{"compound": "ordered Ni2Ge0.5Si0.5", "space_group": "#187", "system": "at 12 GPa", "method": "GGA-PBE", "unit cell dimension a [Å]": 3.906, "lattice constant c [Å]": 4.932, "density ρ [g/cc]": 8.549, "⟨dNN⟩ [Å]": 2.312, "shortest Ge nearest-neighbour distance [Å]": 2.255, "maximum first-shell bond length around germanium [Å]": 2.580}
{"compound": "Pb2Hg3Se5", "space_group": "I-4m2", "method": "LDA", "average volume per atom [Å³ per atom]": 31.3}
{"compound": "MnOF", "space_group": "#62", "system": "-0.5% biaxial strain in the (100) plane", "method": "rev-vdW-DF2", "density of states within about 0.4 eV of the Fermi energy [states/eV per atom]": 0.213, "degree of spin polarisation around EF [%]": 98.66, "highest spin magnetic moment among all atomic sites [Bohr magnetons]": 3.699, "ΔE vs. the undeformed cell [meV/atom]": 0.605, "average of the two in-plane principal stresses (tension taken as positive) [GPa]": -1.338}
{"compound": "Hf2W2C3", "space_group": "#166", "system": "+1% uniaxial strain along [0001]", "method": "GGA-PBEsol", "density of states within about 0.2 eV of the Fermi energy [states/eV per atom]": 0.470}